Calculated properties

* NaCl-type gallium(II) telluride, B_Te, on 1 of 16 sublattice sites: mBEEF N(E) within ~0.4 eV of E_F 0.350 states/eV per atom
* discandium carbide [P-3m1], Ti_Sc, on 1 of 18 sublattice sites: HISS N(E) within ~0.4 eV of E_F 0.547 states/eV per atom
* Y4SbAsSe2 [P2/m], Ge_Sb, on 1 of 4 sublattice sites: MS0 N(E) within ~0.4 eV of E_F 0.319 states/eV per atom
* inverse Heusler CoMn2Sb, neutral Mn_Co, 32 atoms per supercell: DFT-PBEsol (remark: doubtful) N(E) within ~0.4 eV of E_F 0.772 states/eV per atom, spin polarization near E_F 71.64 %, total magnetization of the cell 30.02 μB, maximum site-projected spin moment 2.990 μB
* K2BaTa3O9 [P-3m1], neutral Ba interstitial, 30-atom cell: DFT-r2SCAN N(E) within ~0.4 eV of E_F 0.191 states/eV per atom
* SnIrCa [P31m], neutral V_Sn, 27 atoms per supercell: DFT-r2SCAN N(E) within ~0.4 eV of E_F 0.439 states/eV per atom
* Ga4Ir2Sc [R-3m], Sn_Ga (10-fold site), on 1 of 16 sublattice sites: rev-vdW-DF2 N(E) within ~0.4 eV of E_F 0.450 states/eV per atom
* RhCuZn6 [Pmm2], neutral Rh vacancy, 32-atom cell: HSE12s N(E) within ~0.4 eV of E_F 0.250 states/eV per atom
* Fe8Al3 [R-3m]: DFT-PBEsol N(E) within ~0.4 eV of E_F 0.836 states/eV per atom, spin polarization near E_F -17.66 %, VRH shear modulus G 83.35 GPa, Hill-averaged Young's modulus 215.9 GPa, stiffness matrix element C11 334.6 GPa, stiffness matrix element C12 113.8 GPa
* Ga4In4Mg [I4/mmm], neutral In_Ga, 27 atoms per supercell: DFT-r2SCAN N(E) within ~0.4 eV of E_F 0.387 states/eV per atom
* Cu3BaS3 [R-3], neutral S_Cu, 28 atoms per supercell: DFT-r2SCAN N(E) within ~0.4 eV of E_F 0.612 states/eV per atom
* WNbTa2S8 [P-6m2], neutral V_S (site 3 of 4), 36 atoms per supercell: mBEEF N(E) within ~0.4 eV of E_F 0.445 states/eV per atom
* T2-Ta5B2Si [I4/mcm], neutral Ta vacancy (4-fold site), 32-atom cell: DFT-HSE06 N(E) within ~0.4 eV of E_F 0.226 states/eV per atom
* AlTa2HfC2 [P63/mmc]: DFT-PBEsol N(E) within ~0.4 eV of E_F 0.273 states/eV per atom, VRH shear modulus G 149.8 GPa, Hill-averaged Young's modulus 364.7 GPa, stiffness matrix element C11 408.2 GPa, stiffness matrix element C12 114.4 GPa, stiffness matrix element C13 132.5 GPa
* Al3TiSc12 [P4/mmm]: r²SCAN+SOC N(E) within ~0.4 eV of E_F 1.273 states/eV per atom
* theta-tantalum mononitride [P-6m2]: DFT (LDA) N(E) within ~0.4 eV of E_F 0.074 states/eV per atom, VRH shear modulus G 270.2 GPa, Hill-averaged Young's modulus 658.4 GPa, stiffness matrix element C11 711.6 GPa, stiffness matrix element C12 237.4 GPa, stiffness matrix element C13 175.4 GPa; vs measured: TaN (ε, P-62m): Young's modulus 575.65 GPa (293 K)